DFT results

Crystal, Space group, System, Functional, Remark, Result
SrCuO2, "Cmcm, no. 63", "Rb incorporated on the Sr sublattice, 12.5% Rb", DFT (r2SCAN), -, cell length a 3.662 Å; b-axis length 16.24 Å; unit-cell parameter c 3.899 Å; average distance from the dopant site to its 7 nearest neighbors 2.787 Å; relative change in mean atomic volume 1.705 %
WTiMo2Te8, "P1, no. 1", "neutral Ti-on-Mo antisite (site 1 of 2), 24-atom cell, from the pure elements", MS0, doubtful: it includes the strain energy of another functional's geometry, defect formation energy -0.61 eV
CoCu3Au4In4, "P2/m, no. 10", -, DFT (r2SCAN), -, calculated E_gap 0.00 eV
CsKPdH4, "I-4m2, no. 119", "(100) face, 15.2 Å film", HISS+SOC, -, "calculated direct gap E_g,dir 4.169 eV"
CuCoTiSe4, "Imma, no. 74", -, DFT (r2SCAN), -, ΔH_f -0.70 eV per atom
PdAl2, "Fm-3m, no. 225", "Li incorporated on the Al sublattice, 1 in 32", hybrid DFT (HSE06), doubtful, density of electronic states g(E) within roughly 0.4 eV on either side of the Fermi level 0.297 states/eV per atom
ScCu4P2, -, "(11-20) film, about 8 Å thick (on the ordered crystal's own axes)", HSE12, -, calculated E_gap 0.00 eV
Pd3AsSe, "C2/m, no. 12", -, PET-OMAD-S (machine-learned potential), -, ΔH_f -0.27 eV per atom